{"compound": "OH-terminated SiO2(101) (α-cristobalite, single silanols, 4.9 OH nm⁻²)", "system": "etch step (*O)SiF3 + SF4(g) → *OSF3 + SiF4(g) (SF4 breaking the last Si-O back bond; once the site has reacted with 2 HF), in-plane cell area of 1.63 nm²", "method": "HSE06-D3(BJ)//r2SCAN+rVV10", "calculated E_g of the thin slab before reaction, surface states included [eV]": 7.73, "pre-reaction highest occupied energy level of the slab with respect to vacuum [eV]": -9.20, "slab conduction band minimum (CBM) including surface states, relative to vacuum, before reaction [eV]": -1.47, "calculated post-step slab gap (thin slab, incl. surface states, free of gaseous products) [eV]": 6.75, "slab HOMO energy vs. vacuum after reaction, with any gas-phase product removed [eV]": -9.23, "bottom of the slab's unoccupied states relative to vacuum at the end of the step, with any evolved gas removed [eV]": -2.48}